harmonic transition-state theory on RPBE//rev-vdW-DF2 gives the reaction CH2NH2* → CHNH2* + H* on Al/Ru-terminated RuAl(110) a 200 °C forward rate constant, log10(k/s⁻¹) of 10.1, a 300 °C forward rate constant, log10(k/s⁻¹) of 10.6, a 400 °C forward rate constant, log10(k/s⁻¹) of 10.9 and a log10 of the reverse reaction rate per site in s⁻¹ at unit coverages and 300 °C of 8.2.

DFT (PBEsol) gives the band of the Mo-O stretch of O bonded to Mo (one mode per cell) at the reacting site before the step O-MoF5* + H2O → O-MoF4(OH)* + HF (earlier: MoF6 binds at O-H and loses F as HF) on hydroxylated (-111) surface of monoclinic HfO2 with 2.3 terminal OH/nm² and 2.3 bridging OH/nm² (in-plane cell area of 1.3 nm²) (remark: not checked against measurements; other bonds also changed, which the equation doesn't show; rough, from few k-points) an infrared band strength per cell, summed over the two in-plane axes of 170 km/mol.

r²SCAN on r²SCAN+rVV10 geometries gives a surface O atom (bonded to Si, and to Al of the adsorbate; 0.1 Å above the adsorbate-free surface's top heavy atom) beside the adsorbed product of the step O-H* + AlMe2(OiPr) → O-AlMe(OiPr)* + CH4 on amorphous SiO2 with 4.1 OH per nm² (coverage 0.69 per nm²) (remark: one small patch, and a learned potential made the glass; the surface is metastable, as it has a lower form; the product may have lower forms) an initial-state Bader charge of O (no core hole) of -1.61 e and a Bader charge of O with the core hole (hole charge included) of -0.88 e.

PBEsol on HSE06 geometries gives Ca on Al's site next to a vacancy of Al in alpha-Al2O3 in R-3c (charge -3, spin 1/2, about C1 symmetry, nucleus: Al with 6 O at 1.82 to 1.97 Å, 3.86 Å from the atom with the most spin) (remark: the sign means little, as η is near 1) an aluminum-27 nuclear quadrupole coupling eQV_zz/h of -2.39 MHz.

rev-vdW-DF2//r²SCAN+rVV10 predicts that HNMe2 adsorbed on bare β-Si3N4(10-10) (undissociated, 0.76 molecules/nm²) (remark: not checked against measurements; a bond of the surface opens) has an E_ads (negative for stable adsorption) of -2.64 eV.

RPBE ΔSCF on r²SCAN+rVV10 geometries gives a C atom (bonded to H, 2 C and Mo; one of 2 alike) of intact adsorbed Mo(C6H6)2 on O(2×2)/Ru(0001) surface with hcp-site O at 1/4 ML coverage (surface coverage 0.99 nm⁻²) (remark: its lab check passed, but had no case like this; partly dissociated, with a bond stretched by over 18%; at best metastable, as a reacted form is lower; a bond of the surface opens) a C 1s core-level binding energy (CLBE, Fermi-level reference, aligned to one measured peak) of 283.89 eV.